Computed values

- o′-phosphorus pentoxide in Pnma: r²SCAN+rVV10 density 2.77 g/cm³, energy above competing phases 32 meV/atom, cohesive energy 5.18 eV/atom; vs lab value: density = 2720 kg/m³, or 2.72 g/cm³ (layer form); P2O5 (hexagonal, R3c): cohesive energy = 4.9512 eV per atom (0 K)